- Ti(CH<sub>3</sub>)Cl<sub>3</sub>(ads) → TiCl<sub>3</sub>(ads) + CH<sub>3</sub>(ads) on the Al-terminated (110) surface of Al<sub>3</sub>Ti at a CH<sub>3</sub> precoverage of 7.1 nm⁻², 1.4 nm² surface supercell: harmonic transition-state theory on rev-vdW-DF2 (remark: this method missed its lab check on clean surfaces' barriers; an adsorbed state may be short-lived; the layer has a lower arrangement that the search missed; the saddle has no imaginary mode on a rigid slab; the program warned about an electronic state; the search may have missed a lower arrangement of the layer; the layer is metastable; a lower path may have been missed; may be too fast, as any rise to the separated fragments isn't counted) log10 of the forward rate coefficient in s⁻¹ at 200 °C -2.5, log10 of the forward rate coefficient in s⁻¹ at 300 °C 0.0, log10 of the forward rate coefficient in s⁻¹ at 400 °C 1.8
- the reaction SiHCl3* → SiHCl2* + Cl* on Ni/Si-terminated NiSi(111) precovered with 1.9 Me-amd per nm², 1.54 nm² cell, Me-amd: N,N'-dimethylacetamidinate: harmonic transition-state theory on rev-vdW-DF2 (remark: this method missed its lab check on clean surfaces' barriers; the layer rearranges into a higher form than its reference, and a lower one may exist; the search may have missed a lower arrangement of the layer; the path may rise further; only an estimate, as no saddle converged) log10 of the forward rate coefficient in s⁻¹ at 200 °C 4.3, log10 of the forward rate coefficient in s⁻¹ at 300 °C 5.6, log10 of the forward rate coefficient in s⁻¹ at 400 °C 6.5, common logarithm of the rate constant of the back reaction in s⁻¹ per site, at 300 °C and unit coverages -4.4, log10 of the reactive uptake coefficient at 300 °C, excluding site blocking by the layer -5.3
- the reaction (CH3)2NNH2* → CH3N(CH2)NH2* + H* on Rh(111) precovered with 1.9 (Cp) per nm², 1.57 nm² cell: harmonic transition-state theory on RPBE//rev-vdW-DF2 (remark: may be too fast, as any rise to the separated fragments isn't counted; the reactant is unbound in this method, so this means little) log10 of the forward rate coefficient in s⁻¹ at 200 °C 4.3, log10 of the forward rate coefficient in s⁻¹ at 300 °C 5.7, log10 of the forward rate coefficient in s⁻¹ at 400 °C 6.8
- reaction Ru(CH2CHCH2)2(cod)* + H* → Ru(CH2CHCH2)(cod)* + CH3CHCH2* on Ru(0001) precovered with 10.1 H per nm², 1.59 nm² cell, cod: 1,5-cyclooctadiene: harmonic transition-state theory on rev-vdW-DF2 (remark: this method missed its lab check on clean surfaces' barriers; the search may have missed a lower arrangement of the layer; only an estimate, as no saddle converged; may be too fast, as any rise to the separated fragments isn't counted) lg(k<sub>f</sub>/s⁻¹) at 200 °C, site-normalised, unit coverages 1.4, lg(k<sub>f</sub>/s⁻¹) at 300 °C, site-normalised, unit coverages 3.6, lg(k<sub>f</sub>/s⁻¹) at 400 °C, site-normalised, unit coverages 5.1
- reaction AlH<sub>2</sub>Cl* → AlH<sub>2</sub>* + Cl* on Al-terminated D023-ZrAl<sub>3</sub>(110): harmonic transition-state theory on optB88-vdW//rev-vdW-DF2 (remark: the same calculation in rev-vdW-DF2 missed its lab check on barriers) log10 of the forward rate coefficient in s⁻¹ at 200 °C 9.4, log10 of the forward rate coefficient in s⁻¹ at 300 °C 10.0, log10 of the forward rate coefficient in s⁻¹ at 400 °C 10.4, common logarithm of the rate constant of the back reaction in s⁻¹ per site, at 300 °C and unit coverages 11.1, log10 of the reaction probability per gas-surface collision at 300 °C 0.0
- scission of surface-bound MoO<sub>2</sub>(CH<sub>3</sub>)I into surface-bound MoO<sub>2</sub>I and CH<sub>3</sub> on Mo(111): harmonic transition-state theory on rev-vdW-DF2 (remark: this method missed its lab check on barriers) log10 of the forward rate coefficient in s⁻¹ at 200 °C 12.5, log10 of the forward rate coefficient in s⁻¹ at 300 °C 12.6, log10 of the forward rate coefficient in s⁻¹ at 400 °C 12.7
- bond-breaking step Al(CH<sub>3</sub>)<sub>2</sub>* → Al(CH<sub>3</sub>)* + CH<sub>3</sub>* on η2-CuAl(001) (b < c < a) terminated in Al/Cu: harmonic transition-state theory on optB88-vdW//rev-vdW-DF2 (remark: the same calculation in rev-vdW-DF2 missed its lab check on barriers) log10 of the forward rate coefficient in s⁻¹ at 200 °C 10.1, log10 of the forward rate coefficient in s⁻¹ at 300 °C 10.7, log10 of the forward rate coefficient in s⁻¹ at 400 °C 11.1, common logarithm of the rate constant of the back reaction in s⁻¹ per site, at 300 °C and unit coverages 7.1
- splitting of surface-bound HCOOH into surface-bound CHOH and O on the iridium (111) surface already carrying 1.9 cyclopentadienyl ligands per square nanometer, 1.61 nm² surface supercell: harmonic transition-state theory on RPBE//rev-vdW-DF2 (remark: the layer has a lower arrangement that the search missed; the reactant is unbound in this method, so this means little) log10 of the forward rate coefficient in s⁻¹ at 200 °C 1.4, log10 of the forward rate coefficient in s⁻¹ at 300 °C 3.3, log10 of the forward rate coefficient in s⁻¹ at 400 °C 4.5
- the reaction Cu(Me-amd)* + H* → Cu* + HMe-amd* on Al/Cu-terminated θ-CuAl2(101), HMe-amd: N,N'-dimethylacetamidine, Me-amd: N,N'-dimethylacetamidinate: harmonic transition-state theory on r2SCAN+rVV10//rev-vdW-DF2 (remark: the same calculation in rev-vdW-DF2 missed its lab check on barriers) lg(k<sub>f</sub>/s⁻¹) at 200 °C, site-normalised, unit coverages -2.3, lg(k<sub>f</sub>/s⁻¹) at 300 °C, site-normalised, unit coverages 0.4, lg(k<sub>f</sub>/s⁻¹) at 400 °C, site-normalised, unit coverages 2.3, common logarithm of the rate constant of the back reaction in s⁻¹ per site, at 300 °C and unit coverages 7.1
- SiH<sub>4</sub>(ads) → SiH<sub>3</sub>(ads) + H(ads) on Me-amd-precovered (3.2 nm⁻²) Co/Si-terminated CoSi(100), 1.56 nm² cell, Me-amd: N,N'-dimethylacetamidinate: harmonic transition-state theory on rev-vdW-DF2 (remark: this method missed its lab check on clean surfaces' barriers; it may split as it lands; the layer has a lower arrangement that the search missed) log10 of the forward rate coefficient in s⁻¹ at 200 °C 10.3, log10 of the forward rate coefficient in s⁻¹ at 300 °C 10.8, log10 of the forward rate coefficient in s⁻¹ at 400 °C 11.2
- the reaction TiCp2* → Ti(cyclo[CCHCHCHCH])(Cp)* + H* on Si/Ti-terminated Ti5Si3(0001): harmonic transition-state theory on RPBE//rev-vdW-DF2 (remark: the program warned about an electronic state) log10 of the forward rate coefficient in s⁻¹ at 200 °C 7.1, log10 of the forward rate coefficient in s⁻¹ at 300 °C 8.1, log10 of the forward rate coefficient in s⁻¹ at 400 °C 8.7
- elementary step WOCl<sub>4</sub>* → WCl<sub>4</sub>* + O* on Si-terminated WSi<sub>2</sub>(112) (tetragonal phase) at an initial O* coverage of 12.1 nm⁻², 1.24 nm² surface supercell: harmonic transition-state theory on r2SCAN+rVV10//rev-vdW-DF2 (remark: the same calculation in rev-vdW-DF2 missed its lab check on clean surfaces' barriers; the surface itself rearranges; it may split as it lands; the barrier may be far too high, as the path may not begin at the reactant's lowest pose; the layer rearranges into a higher form than its reference, and a lower one may exist; may include a further rebuilding of the surface; may be too fast, as any rise to the separated fragments isn't counted) log10 of the forward rate coefficient in s⁻¹ at 200 °C -7.8, log10 of the forward rate coefficient in s⁻¹ at 300 °C -4.4, log10 of the forward rate coefficient in s⁻¹ at 400 °C -2.1